DFT results

crystal, case, functional, shortest Mo-Re distance [Å], E_def of the sheet [eV]
one Mo atom on free-standing monolayer 1H-MoS2 with Re in place of one Mo, at the transition state for passing through, r²SCAN+rVV10, 2.48, 7.57